## non-crystalline Ga-Zn oxide of metal composition Ga:Zn = 1:5, Zn atom (bonded to 5 O at 1.98 to 2.31 Å), defect-free, melt-quenched sample 5
HSE06 on r2SCAN geometries results
remark: such values missed their lab check; a learned potential made the glass
zinc-67 quadrupolar coupling C_Q: -13.3 MHz

## Al2SiO5 on GaN(0001), added Ge atom (bonded to 3 N at 1.90 to 1.92 Å; 0.9 Å into the GaN from the interface at the Ga face (0001) of GaN) at a Ga dangling bond (backed by three N) with Ge in place of the Ga (charge +1; spin moment 1 μB; 0.9 Å into the GaN from the interface at the Ga face (0001) of GaN) in a stack
HSE06 hybrid DFT results
remark: one small model of the interface
ground-state intrinsic atomic orbital (IAO) charge on the germanium atom: 0.99 e

## single Mg adatom on the Rh(110) surface
transition-state theory on r2SCAN+rVV10 with PBEsol's prefactor results
remark: this method missed its lab check on barriers; the slab's magnetism may be an artefact
hopping rate per path in the easiest direction at 25 °C: 1.1e+09 s⁻¹
hopping rate per path in the easiest direction at 100 °C: 5.4e+09 s⁻¹
hopping rate per path in the easiest direction at 250 °C: 3.2e+10 s⁻¹
hopping rate per path in the easiest direction at 400 °C: 8.6e+10 s⁻¹

## anatase TiO₂ (space group I4₁/amd, tetragonal), Cr(Ti) defect, overall spin moment 2 μB when the defect charge is +2, 1 μB when it is +1
HISS results
remark: the same atoms are lower as another defect; the spin is unsure; the host also self-traps holes; such values missed their lab check
Franck-Condon photoionization energy for hole release from charge +2: 2.83 eV